SCAN run on Hg2Pb2TeSe3 (Fmm2) (remark: doubtful: it includes the strain energy of another functional's geometry) finished: E_mix (ref. HgPbSe2 and HgPbTe2, both P-4m2) = -0.604 meV atom⁻¹
MACE-MPA-0 (machine-learned potential) run on In4AlAs3Sb2 (R3m) finished: ΔEf = -0.18 eV per atom
rMS-RPBEl run on TlNiF6 (R-3) (remark: doubtful: it includes the strain energy of another functional's geometry) finished: ΔEf = -1.48 eV per atom
AM05 run on SrPtO3 (P6322) finished: average ε∞ = 4.553, long-wavelength refractive index n∞ averaged over polarisation directions = 2.134, optical anisotropy Δn (ne − no) = 0.596
DFT (r2SCAN) run on A15 Nb3Sn, +1% strain applied along the [111] axis (remark: without LO-TO splitting) finished: maximum zone-center phonon frequency (no LO-TO splitting) = 204 1/cm
DFT (r2SCAN) run on Tl2SCl6 (Immm) finished: average volume per atom = 26.1 A^3/atom
hybrid DFT (HSE06) run on LiAg5In2Al4Se12 (I-4) finished: average volume per atom = 25.7 A^3/atom
LAK run on fluorite-type CoSi2 (Fm-3m), -2% uniaxial strain along [111] finished: near-Fermi-level density of states (DOS, window half-width ≈ 0.2 eV) = 0.326 states/eV per atom, avg. Fermi velocity vF = 7.696 10⁵ m/s, strain energy Es = 4.201 meV atom⁻¹, uniaxial stress (tension positive) = -5.303 GPa
HSE06+D3(BJ) run on HfZrSnS6 (R3), on the lattice of HfTiSnS6 finished: calculated electronic band gap = 1.18 eV
r2SCAN+rVV10 run on CoPdAs (F-43m) (remark: doubtful: a missing or small moment may come from starting with too little spin, or none) finished: ΔEf = -0.06 eV per atom
SCAN run on Bi3Sb2Se (P-3m1) finished: average volume per atom = 30.5 A^3/atom
DFT-PBEsol run on BeGeN2 (I-42d) (remark: without LO-TO splitting) finished: maximum zone-center phonon frequency (no LO-TO splitting) = 762 1/cm
DFT (r2SCAN) run on CdZn3Te4 (Amm2) finished: ΔEf = -0.55 eV per atom
DFT (r2SCAN) run on TiTa5Pt2 (P-4m2) finished: average volume per atom = 17.0 A^3/atom
DFT (LDA) run on MgCN2 (R-3m) finished: average volume per atom = 10.4 A^3/atom
DFT-PBEsol run on MgBe2ZnSe3S (Cm) finished: average ε∞ = 5.917, long-wavelength refractive index n∞ averaged over polarisation directions = 2.433
GFN1-xTB (tight binding) run on Ag8Al (I4/mmm), +3% (110) biaxial strain finished: average volume per atom = 18.7 A^3/atom
SevenNet-l3i5 (machine-learned potential) run on CdPb2Se3 (P-3m1), keeping the MgPb2Se3 lattice finished: wavenumber of the lowest-lying optical phonon at the Brillouin zone centre (negative if imaginary) = 42.24 1/cm
MACE-MPA-0 (machine-learned potential) run on CsRbZn2Bi2 (P4mm) (remark: without LO-TO splitting) finished: maximum zone-center phonon frequency (no LO-TO splitting) = 119 1/cm
r2SCAN+D3(BJ)-ATM run on Lu2Pd2PBiO2 (P4mm) finished: near-Fermi-level density of states (DOS, window half-width ≈ 0.2 eV) = 0.594 states/eV per atom
r2SCAN+rVV10 run on WSTe (R3m) finished: average volume per atom = 21.5 A^3/atom
r2SCAN+D3(BJ)-ATM run on Cs2GeF2Cl4 (I4/mmm), +3% (001) biaxial strain finished: average ε∞ = 2.385, long-wavelength refractive index n∞ averaged over polarisation directions = 1.544, optical anisotropy Δn (ne − no) = -0.058
PBEsol+DMFT run on CaTiSb2 (R3m) finished: largest long-lived d-shell local moment in the paramagnetic state = 0.149 μB, largest instantaneous d-shell magnetic moment = 1.555 μB, ratio of the quasiparticle effective mass to the band mass = 1.174
DFT-PBEsol run on HfTiMn4 (F-43m) finished: near-Fermi-level density of states (DOS, window half-width ≈ 0.2 eV) = 1.127 states/eV per atom, spin polarization P close to the Fermi level = 27.10 %, shear modulus (VRH average) = 63.64 GPa, VRH-averaged elastic modulus E = 173.9 GPa, single-crystal elastic constant C11 = 290.3 GPa, single-crystal elastic constant C12 = 180.8 GPa